crystal, symmetry, system, method, remark, result, expt.
Ba4Mo3O10, "I4/mmm, #139", -, r2SCAN+U, -, formation energy per atom -2.68 eV/atom, -
SrPbMnS4, "Fdd2, #43", -, r2SCAN+rVV10, -, formation energy per atom -1.08 eV/atom, -
SrMg(CO3)2, R-3, -, r²SCAN, -, incompressibility 90 GPa, -
LiCr2(PO4)3, "Cc, #9", (11-1) surface plane, r²SCAN, -, γ_surf 0.72 J m⁻², -
rutile TiO2, P42/mnm, -, r2SCAN+U+rVV10, -, incompressibility 240 GPa, "bulk modulus = 211.5 GPa (rutile, adiabatic)"
NbCo2Ni, "R-3m, #166", -, r²SCAN, the magnetic order is undecided, highest magnetic moment on any atom 0.74 Bohr magnetons; net magnetization 0.23 T; magnitude of the spin polarization at the Fermi level 59 %; energetic preference for ferromagnetism over the lowest-lying alternative ordering 2 meV per magnetic atom, -
ScAu2In, "Fm-3m, #225", -, r²SCAN, -, modulus of elasticity in shear 25 GPa; modulus of elasticity in tension 71 GPa, -
TcNi, "P4/mmm, #123", (101) surface plane, r²SCAN, -, work function Φ 5.16 eV, -